Simulation summary

α-aluminum(III) oxide, chlorine-for-oxygen substitution paired with a carbon-for-aluminum substitution, charge state 0 | DFT (r2SCAN) | Bader charge of Al (one atom 3.0 Å from the defect's centre) 2.50 e | Bader charge of Al (one atom 3.2 Å from the defect's centre) 2.52 e | Bader charge of O (one atom 3.3 Å from the defect's centre) -1.64 e | Bader charge of Al (one atom 3.4 Å from the defect's centre) 2.51 e | Bader charge of Al (one atom 4.1 Å from the defect's centre) 2.51 e | Bader charge of Al (one atom 4.2 Å from the defect's centre) 2.51 e
wurtzite aluminium nitride, yttrium-for-aluminum substitution paired with a carbon-for-nitrogen substitution, charge state +3 | DFT (r2SCAN) | Bader charge of Al (one atom 3.8 Å from the defect's centre) 2.40 e | Bader charge of N (one atom 4.7 Å from the defect's centre) -2.44 e | Bader charge of Al (one atom 5.2 Å from the defect's centre) 2.38 e
bare (111)-oriented aluminum surface, surface Al atom (bonded to 7 Al, and to F of the adsorbate; 0.3 Å above the adsorbate-free surface's top heavy atom) beside intact adsorbed WF6, adsorbed at an areal density of 0.91/nm² | r2SCAN on r2SCAN+rVV10 geometries (remark: partly dissociated, with a bond stretched by over 18%; at best metastable, as a reacted form is lower) | Bader charge of Al (ground state) 0.68 e | Bader charge of Al (with the core hole, counting its charge) -0.48 e